First-principles data

According to r2SCAN ΔSCF on r2SCAN+rVV10 geometries, a Cl atom (bonded to Al) of intact adsorbed AlCl3 on clean AlN(10-10) slab (adsorption density 1.08 nm⁻²) (remark: not checked against measurements; at best metastable, as a reacted form is lower) has a ΔEB(Cl 2p3/2) relative to Al-bonded Cl in AlCl3 gas of -1.77 eV, an initial-state component of the Cl 2p3/2 binding energy shift with respect to Cl bound to Al in gaseous AlCl3 of -0.09 eV and a Cl 2p3/2 final-state shift (screening part only) vs. Al-bonded Cl in AlCl3(g) of -1.68 eV.
At the DFT-r2SCAN level, an O atom (bonded to 2 In and 2 Ga at 1.91 to 2.22 Å) in a-InGaZnO4 model prepared by cooling at 3 K/ps (quenched, defect-free, sample ID 3) (remark: such values missed their lab check; a learned potential made the glass; the sign means little, as η is near 1) shows an electric quadrupole coupling constant C_Q of the O-17 nucleus of -3.01 MHz and an electric field gradient asymmetry parameter of 0.93.
According to rev-vdW-DF2, HBr* on Mo(110) (remark: this method missed its lab check on binding energies) has a Gibbs adsorption energy within the harmonic approximation at 200 °C and 10 Pa of 0.53 eV, a Gibbs adsorption energy within the harmonic approximation at 300 °C and 10 Pa of 0.75 eV and a Gibbs adsorption energy within the harmonic approximation at 400 °C and 10 Pa of 0.96 eV.
According to ωB97M-V//ωB97X-D3(BJ), the gas-phase dissociation SnFBr3⁻ → SnFBr2 + Br⁻ (remark: not checked against measurements) has a D(0 K) of 2.30 eV.